DFT results

YScGaN3 in P3m1
functional: PET-OMAD-S (machine-learned potential)
second-order elastic constant C<sub>44</sub>: 71.56 GPa
ν (Hill average): 0.330
longitudinal sound speed in the polycrystalline material: 6.932 km s⁻¹
S-wave velocity of the polycrystalline material: 3.495 km s⁻¹
Θ<sub>D</sub> (elastic): 515.8 K

Pb<sub>2</sub>NbZrO<sub>6</sub> in P4/mmm
functional: SevenNet-l3i5 (machine-learned potential)
second-order elastic constant C<sub>44</sub>: 40.49 GPa
ν (Hill average): 0.331
longitudinal sound speed in the polycrystalline material: 5.357 km s⁻¹
S-wave velocity of the polycrystalline material: 2.692 km s⁻¹
Θ<sub>D</sub> (elastic): 369.2 K

TaSiC<sub>2</sub> in P6<sub>3</sub>mc
functional: PET-MAD-S 1.6 (machine-learned potential)
second-order elastic constant C<sub>44</sub>: 75.07 GPa

VTaNb2N4 in P4/mmm
functional: SevenNet-0 (machine-learned potential)
second-order elastic constant C<sub>44</sub>: 7.05 GPa
ν (Hill average): 0.421